r2SCAN gives the (110) surface plane of cubic ZrOS in P213 (S-terminated, with ZrOS beneath, from the bulk band edges) an electron affinity of 3.8 eV. r2SCAN gives a statistically disordered mixed crystal of Cu2Hg0.5Mn0.5GeS4 in Pmn21 a mean sizes of spin moments in atomic spheres (Mn) of 4.18 μB. r²SCAN+rVV10 predicts that rhombohedral V2CAs2 in R-3m has an exfoliation energy of 24.1 meV/Å², an exfoliation energy of 37 meV/atom, an exfoliation energy from a better stacking of 26.5 meV/Å², a layer states at Fermi level of 0.62 per eV per atom and a layer work function of 5.25 eV. HSE06 gives substitutional F on the S site (FS) in orthorhombic Ga5As3S3 in Pmm2 (1b (0, 0.5, 0.8)) a transition level above valence band (+1/-1) of 1.49 eV and a transition level below conduction band (+1/-1) of 0.22 eV. r²SCAN+U predicts that triclinic Fe2B2O5 in P-1 has a nearest neighbours (B–O) of 1.34 Å and a nearest neighbours (Fe–O) of 2.01 Å. r2SCAN predicts that the (010) surface plane of orthorhombic W3Ta in Cmcm (W3Ta-terminated, with W3Ta beneath) has a work function of 4.8 eV. r²SCAN with HSE06 band edges predicts that substitutional In on the Ca site (InCa) in alpha-CaH2 (remark: further charges may be stable) has a transition level above valence band (+1/-1) of 2.42 eV and a transition level below conduction band (+1/-1) of 1.63 eV. r²SCAN+U gives the (001) surface of LiVO(PO4) in Pnma (ending in half a plane of O over V, O, P, Li2O4, P, O, V and 4 O) a moment within spheres of topmost atoms (V) of 0.70 μB. r²SCAN+rVV10 gives the (011) surface plane of orthorhombic Bi5ZnK6 in Pmmn (K-terminated, with KBi and K beneath) an outer atoms move out from slab middle (K) of -0.11 Å. r2SCAN gives the (100) surface plane of alpha-CdP2 (Cd-terminated, with P beneath) an outer atoms move out from slab middle (Cd) of -0.42 Å. HSE06 gives Al on Ti's site in Sm2Ti2O5S2 in I4/mmm (remark: 4f levels left out) a transition level above valence band (0/-1) of 0.00 eV and a transition level below conduction band (0/-1) of 1.98 eV. r²SCAN with HSE06 band edges predicts that Dy substituting for Ru in Ru3Al2Si3 (ruthenium aluminum silicide) in #2 (on the 2i (0.04, 0.29, 0.42) site) has a zero phonon line (hole capture at charge -1) of 0.30 eV, a relaxation energy (hole capture at charge -1) of 0.09 eV, an emission peak if radiative (hole capture at charge -1) of 0.21 eV and an emission width at 300 K (hole capture at charge -1) of 0.16 eV. r2SCAN predicts that the (11-1) surface plane of monoclinic YOF in P21/c (F-terminated, with O beneath) has a filled surface states above valence top of 0.18 eV, an empty surface states below conduction bottom of 0.35 eV and a tensile surface stress averaged over directions of 1.8 N/m. r²SCAN+rVV10 gives trigonal PtTe2 in P-3m1 an exfoliation energy of 26.3 meV/Å², an exfoliation energy of 124 meV/atom and a layer ionisation energy of 4.91 eV. r²SCAN with HSE06 band edges predicts that a N monovacancy (VN) in orthorhombic Hf2CuLaN4 in Cmcm (Wyckoff position 4c at (0, 0.44, 0.25), chemical potentials set by the host's decomposition phases) (remark: further charges may be stable) has a formation energy with Fermi level at valence band top (charge +3) of 1.09 eV, a formation energy with Fermi level at valence band top (charge +2) of 0.79 eV, a formation energy with Fermi level at valence band top (charge +1) of 0.54 eV and a formation energy with Fermi level at valence band top (charge 0) of 1.55 eV. HSE06 predicts that H in an interstitial position (H(i)) in cubic Hf3N4 has a transition level above valence band (+1/0) of 1.95 eV and a transition level below conduction band (+1/0) of 0.00 eV.